First-principles data

DFT-r2SCAN gives PdNiMg2O6 [R3] a formation energy of -1.66 eV per atom.
DFT-r2SCAN gives COSe [R3m] (remark: doubtful: it includes the strain energy of another functional's geometry) a formation energy of -0.37 eV per atom.
DFT-PBEsol gives Sr2CoTaO6 [Fm-3m] a formation energy of -2.64 eV per atom.
SevenNet-0 (machine-learned potential) gives Ga2CuZnSc4 [P4/mmm] a formation energy of -0.51 eV per atom.
r2SCAN+rVV10 gives Ir2Cu2Ag2Ni [P1] (P1 order with 68% unlike pairs) (remark: doubtful: it includes the strain energy of another functional's geometry) a formation energy of 0.34 eV per atom.
MACE-MPA-0 (machine-learned potential) gives Ta2W6NbCo [Amm2] a formation energy of 0.03 eV per atom.
LAK gives AuTlThSe3 [Cmcm] (remark: doubtful: it includes the strain energy of another functional's geometry) a formation energy of -1.18 eV per atom.
vdW-DF3-opt2 gives TiPtPb [F-43m] a formation energy of -0.51 eV per atom.
PET-OMAD-S (machine-learned potential) predicts that Be2HgS2Te [P3m1] has a formation energy of -0.49 eV per atom.
DFT-r2SCAN predicts that distrontium iridium tetroxide [P2/m] has a formation energy of -2.02 eV per atom.
DFT-PBEsol predicts that BaYLiTe3 [P21/m] has a formation energy of -1.46 eV per atom.
DFT-r2SCAN gives InZnAu6Sc8 [C2/m] a formation energy of -0.78 eV per atom.
DFT-HSE06 predicts that Zn3Rh2Y [P6/mmm] has a formation energy of -0.66 eV per atom.
DFT-r2SCAN gives Hg2Pd5Mg [I4/mmm] a formation energy of -0.36 eV per atom.
MACE-MPA-0 (machine-learned potential) gives AgCuLa2Sr2O8 [Amm2] a formation energy of -2.25 eV per atom.
WC predicts that BeCd6Te7 [R3] (remark: doubtful: it includes the strain energy of another functional's geometry) has a formation energy of -0.35 eV per atom.
vdW-DF3-opt1 predicts that Nb3TiC4 [Pmm2] has a formation energy of -0.34 eV per atom.
rVV10 gives C16H4F6P2S2 [P-1] a formation energy of -0.36 eV per atom.
DFT-PBEsol gives CoAuS2 [C2/c] a formation energy of -0.35 eV per atom.
r2SCAN+D3(BJ)-ATM+SOC predicts that AuAlF5 [P4/n] (remark: doubtful: it includes the strain energy of another functional's geometry) has a formation energy of -2.43 eV per atom.
DFT (LDA) predicts that P2S7 [P-1] (remark: doubtful: it includes the strain energy of another functional's geometry) has a formation energy of -0.33 eV per atom.
DFT-PBEsol predicts that Mg2Zn4SeTe5 [P3m1] has a formation energy of -0.55 eV per atom.
BEEF-vdW predicts that Al3GaIn3As7 [R3m] (remark: doubtful: it includes the strain energy of another functional's geometry) has a formation energy of -0.31 eV per atom.
rSCAN predicts that Sn4GePb3 [P3m1] (remark: doubtful: it includes the strain energy of another functional's geometry) has a formation energy of 0.15 eV per atom.
r2SCAN+rVV10 predicts that Al2Bi2Se5 [P-3m1] has a formation energy of -0.51 eV per atom.
DFT-r2SCAN predicts that La2Mg2Sb2N [I4/mmm] has a formation energy of -1.17 eV per atom.
PET-OMat-S (machine-learned potential) predicts that AlB5N5As [P-6m2] (remark: doubtful: it includes the strain energy of another functional's geometry) has a formation energy of -0.01 eV per atom.
PET-OMat-S (machine-learned potential) predicts that GaAlFe4La4 [C2] has a formation energy of -0.08 eV per atom.
DFT-PBEsol gives Au6PNbS8 [P-4m2] a formation energy of -0.09 eV per atom.
DFT-PBEsol gives SrCaCu2As2 [P-3m1] a formation energy of -0.82 eV per atom.
OFR2 predicts that NbTa2HfC3 [R3m] (remark: doubtful: it includes the strain energy of another functional's geometry) has a formation energy of -0.67 eV per atom.
DFT-PBEsol gives Sn6SSe3Te2 [P3m1] a formation energy of -0.38 eV per atom.